Calculations on IrPt3Mo4 (space group Cmm2) with sX-LDA yield an average DOS within approximately ±0.2 eV of the Fermi level of 0.451 states/eV per atom.

With r²SCAN, we obtain for Au2BaB2 (space group I4/mmm) (on the lattice of BaRh2B2) an average DOS within approximately ±0.2 eV of the Fermi level of 0.341 states/eV per atom, a directionally averaged bare plasma frequency of 5.861 eV, an ab-plane unscreened plasma frequency of 6.650 eV, an intraband plasma frequency ω_p (E ∥ c) of 3.820 eV, a mean ρ_0 × λ over crystal directions of 12.24 10⁻¹⁶ Ω m² and a (ρλ)_ab of 9.583 10⁻¹⁶ Ω m².

With GGA-PBEsol, we obtain for AuCuY2 (space group Fm-3m) (on the lattice of Y2CuGa) an average DOS within approximately ±0.2 eV of the Fermi level of 0.562 states/eV per atom and a Fermi-surface average of v_F of 4.339 10⁵ m/s.

Calculations on W3Ta2Zr (space group P4/mmm) (on the lattice of ZrTa2Nb3) with HSE yield an average DOS within approximately ±0.2 eV of the Fermi level of 0.864 states/eV per atom.

Calculations on InAgAu4 (space group C2/m) with DFT-LDA yield an average DOS within approximately ±0.2 eV of the Fermi level of 0.306 states/eV per atom.

With r2SCAN+SOC, we obtain for In2Ir (space group C2/m) an average DOS within approximately ±0.2 eV of the Fermi level of 0.443 states/eV per atom.

With LAK, we obtain for Ti2Hf2As (space group P-3m1) (remark: doubtful: the average over energy may be far from the value at the Fermi level itself, and can even change the other way) an average DOS within approximately ±0.2 eV of the Fermi level of 0.676 states/eV per atom.

With HSE12s, we obtain for CoIrW2 (space group I4/mmm) an average DOS within approximately ±0.2 eV of the Fermi level of 0.371 states/eV per atom and a Fermi-surface average of v_F of 8.296 10⁵ m/s.

Calculations on YZrPd2Sb2 (space group P-3m1) with PBEsol+SOC yield an average DOS within approximately ±0.2 eV of the Fermi level of 0.624 states/eV per atom.

Calculations on Mo4W5 (space group I4/mmm) (-3% biaxial strain in the (100) plane) with HISS yield an average DOS within approximately ±0.2 eV of the Fermi level of 0.329 states/eV per atom, an energy difference ΔE with respect to the unstrained lattice of 62.75 meV per atom and an avg. in-plane stress (+ = tension) of -21.95 GPa.

With HSE, we obtain for InPd (space group Pm-3m) (-1.6% uniaxial strain along [110]) an average DOS within approximately ±0.2 eV of the Fermi level of 0.262 states/eV per atom, a Fermi-surface average of v_F of 13.06 10⁵ m/s, an energy difference ΔE with respect to the unstrained lattice of 2.490 meV per atom and a σ_uniaxial (tensile > 0) of -2.157 GPa.

With OFR2, we obtain for Co2Pt2NiAl (space group P4mm) an average DOS within approximately ±0.2 eV of the Fermi level of 0.937 states/eV per atom, a spin polarisation near the Fermi level of -44.50 % and a largest single-site spin moment (m_max) of 1.907 μ_B.

With GGA-PBEsol, we obtain for Al2Zn4In (space group C2/m) an average DOS within approximately ±0.2 eV of the Fermi level of 0.326 states/eV per atom.

Calculations on inverse Heusler SnRuMn2 with DFT-LDA (remark: doubtful) yield an average DOS within approximately ±0.2 eV of the Fermi level of 0.467 states/eV per atom, a Fermi-surface average of v_F of 2.178 10⁵ m/s, a spin polarisation near the Fermi level of 87.64 % and a largest single-site spin moment (m_max) of 2.770 μ_B.

Calculations on HfSnTe4 (space group C2/m) with BEEF-vdW (remark: doubtful) yield an average DOS within approximately ±0.2 eV of the Fermi level of 0.497 states/eV per atom.

With optB88-vdW, we obtain for TiHfSe2Te2 (space group P2/m) (+2% uniaxial strain along [010]) an average DOS within approximately ±0.2 eV of the Fermi level of 0.278 states/eV per atom, an energy difference ΔE with respect to the unstrained lattice of 2.009 meV per atom and a σ_uniaxial (tensile > 0) of 1.251 GPa.